Simulation summary

one additional Ru atom in an amorphous SiOₓ network with x = 1.5, charge: 0, configurational average over supercells by DFT-r2SCAN (remark: not checked against measurements; the glass is a bond-switching model; an electronic state is unsure; may be too low, as a lower state was found) → diffusion barrier for 10 Å of travel starting at the global-minimum site 4.39 eV
otherwise H-terminated Si(110), band of the Si-H stretch of SiH bonded to three Si (one mode per cell) at the reacting site after the step Si2H5* → SiH* + SiH4(g) (at two bonded surface atoms (Si-Si2H5 and Si-H)), cell covering 1.3 square nanometres by r2SCAN+rVV10 (remark: the product may have lower forms) → harmonic frequency 2186 cm-1, anharmonic frequency (Morse estimate) 2107 cm-1, ν̃_harm with H replaced by ²H 1572 cm-1
monoclinic HfO₂ (P2₁/c), oxygen-site carbon, O site in a shell of 3 Hf, mean radius 2.08 Å, charge states +3 and +2 with net moments of 1 μB and 0 μB respectively by DD-r2SCAN + one-dimensional multiphonon theory with HSE06 coupling (remark: it has rearranged away from the named sites; one charge is never the lowest (negative U); the spin is unsure; other routes probably dominate; such values missed their lab check badly, and real capture can be far faster) → direct non-radiative multiphonon capture cross-section for electrons at 300 K, defect initially in charge state +3 6.2e-22 cm²
bare TiN(100), C atom (bonded to H, C and N; 3.0 Å above the adsorbate-free surface's top heavy atom) of intact adsorbed imidazole, coverage 0.86 per nm² by r2SCAN+rVV10 → C–H bond length 1.08 angstrom, carbon–carbon bond length 1.37 angstrom, C–N bond length 1.37 angstrom
aqueous [ScF(H2O)5]²⁺, octahedral, singlet by B3LYP-D4/C-PCM with no outer waters → highest harmonic vibrational frequency 3837 cm-1
electron-impact cracking of SiCl₂(NCO) gas to SiCl(NCO)⁺ + Cl + 2e⁻ by CCSD(T)//ωB97X-D3(BJ) (remark: not checked against measurements) → 0 K thermochemical limit for the reaction 12.19 eV
dissociative ionization of gaseous NBr by electron impact to form N⁺ + Br + 2 e⁻ by ωB97M-V//ωB97X-D3(BJ) (remark: not checked against measurements) → 0 K thermochemical limit for the reaction 16.64 eV
indiffusion of atomic fluorine at the aluminum/scandium-terminated Al₃Sc(111) surface, θ_F = 1.1 atoms/nm², lowest surface minimum → lowest subsurface minimum ≤ 2.15 Å deep by r2SCAN+rVV10 + harmonic transition-state theory on rescaled rev-vdW-DF2 geometries and vibrations (remark: not checked against measurements) → base-10 logarithm of the rate constant in s⁻¹ at 200 °C -10.2, base-10 logarithm of the rate constant in s⁻¹ at 300 °C -6.2, base-10 logarithm of the rate constant in s⁻¹ at 400 °C -3.4
HfO₂:Ce (Pca2₁, Ce on 6.25% of cation sites), (001) thin film under +2% epitaxial strain, equal biaxial, one Hf₃₀Ce₂O₆₄ SQS supercell, single-domain, Cartesian 1 along the longest lattice vector of the polar cell, 3 along +P with fluorite as the zero of polarization by DFT-r2SCAN (remark: not checked against measurements) → elastic stiffness C11 206 GPa, elastic stiffness C22 370 GPa, elastic stiffness C33 359 GPa, elastic stiffness C23 110 GPa, elastic stiffness C13 55 GPa, elastic stiffness C12 62 GPa
adsorbed SiH₂Cl on Si/Ti-terminated Ti₅Si₃(0001) by optB88-vdW//rev-vdW-DF2 (remark: the same calculation in rev-vdW-DF2 missed its lab check; the program warned about an electronic state) → ΔEf (vs. SiH₄(g), HCl(g), H₂(g)) -3.06 eV
acidic Si–O hydrolysis (cluster: Si(OSiH₃)₂(OH)-OSiH₃, model for: SiO₂, etchant: aq. H₃O⁺), associative pathway, 3 additional explicit waters, etchant concentration 1 mol/L by B3LYP-D4/C-PCM (remark: this method missed its lab check; probably too high, as the hydronium must stay beside the bond) → Gibbs free energy at 25 °C of the upper point relative to the lower point (points taken from the ωB97M-V barrier) 96.2 kJ/mol
the gas-phase dissociative ionization e⁻ + HfCpCl3 → HfCl3⁺ + Cp + 2 e⁻ by B2GP-PLYP-D3(BJ)//ωB97X-D3(BJ) (remark: not checked against measurements) → 0 K thermochemical limit for the reaction 12.45 eV
beta-Si₃N₄, boron–vacancy complex (B_Si–v_N), minimum-energy configuration at every charge state by DFT-HSE06 (remark: not checked against measurements) → lowest eigenvalue of the elastic dipole tensor in charge state 0 (positive for lattice expansion) -18.9 eV, median of the three elastic dipole tensor eigenvalues for the defect with charge 0 (positive when the crystal tends to expand) -18.7 eV, P1 in the 0 charge state (elastic dipole principal values ordered P1 ≥ P2 ≥ P3, positive for dilatation of the crystal) -3.1 eV
pristine RuAl(110), Al atom (bonded to 3 N, and to 2 Ru and Al of the surface) of intact adsorbed Al(NMe2)3, adsorbate coverage of 1.00 per nm² by r2SCAN ΔSCF on r2SCAN+rVV10 geometries (remark: its lab check passed, but had no case like this; its calibration, in a metal, may not carry over) → Al 2p3/2 BE (vs. EF, one-point calibration to experiment) 73.31 eV
an isolated pair of neutral Sr and Ta atoms, lowest electronic state found, relative to the separate atoms by scalar-relativistic ωB97M-V (remark: not checked against measurements; lacks spin-orbit coupling, which matters here) → V(r = 1.8 Å) 8.352 eV, V(r = 2 Å) 3.899 eV, V(r = 2.2 Å) 1.937 eV, V(r = 2.4 Å) 0.976 eV, V(r = 2.6 Å) 0.269 eV
a-InGaZnO (In:Ga:Zn = 5:1:3), O atom (neighbours In at 2.12 Å (which has 6 O), In at 2.15 Å (5 O), In at 2.27 Å (6 O), In at 2.29 Å (6 O)), quenched sample no. 4, free of defects, convolved with a 1 eV broadening function, energies calibrated on the observed peak of ZnO by LAK with a full core hole on r2SCAN geometries (remark: such values missed their lab check; a learned potential made the glass) → onset energy of the oxygen K-edge NEXAFS spectrum at the 0.25 Mb level 531.15 eV, absorption-weighted mean photon energy ⟨E⟩ at the O K edge from 528 to 548 eV 538.50 eV, O K-edge XAS peak position (1st of 3 peaks) 533.3 eV, energy of the 2nd of 3 peaks in the O K-edge XANES 538.3 eV, O K-edge photoabsorption peak location (no. 3 of 3) 540.2 eV